cubic platinum(111) grown on orthorhombic magnesium tetraboride (100) was studied in r2SCAN+rVV10, where its shortest distance across equals 2.15 Å and its interface dipole equals 1.73 eV.

Fm-3m Al(100) on Pmc21 AlGaN2(010) [wurtzite (10-10)], fit 4 was studied in r2SCAN+rVV10 with HSE06 band edges (remark: this method failed a lab check: a barrier's change between two metals on one substrate), where its electron barrier equals 1.76 eV and its hole barrier equals 2.62 eV.

tetragonal iridium oxide (100) grown on cubic lithium telluride (111), lattice match 3 was studied in r2SCAN+rVV10, where its shortest distance across equals 1.73 Å and its interface dipole equals 2.38 eV.

infinite-layer SrCuO2 (P4/mmm) (partner: Pt(111)) was studied in a learned potential, on a structure that it relaxed and DFT didn't, where its work of adhesion to Pt(111) by a learned potential, on a structure that it relaxed and DFT didn't equals 1.61 J/m², its wetting ratio with Pt(111) by a learned potential, on a structure that it relaxed and DFT didn't equals 0.37 and its energy of the interface with Pt(111) by a learned potential, on a structure that it relaxed and DFT didn't equals 2.12 J/m².